DFT results

## B_C near the 4H-SiC(112̄0)/SiO₂ interface, 2.2 Å into the 4H-SiC from interface 1
HSE06 hybrid DFT results
remark: one site in one model; a metastable level; includes a wider rearrangement of the stack; this method missed its lab check
transition level above valence band of 4H-SiC (+1/0): 1.24 eV
transition level above valence band of 4H-SiC (0/-1): 1.00 eV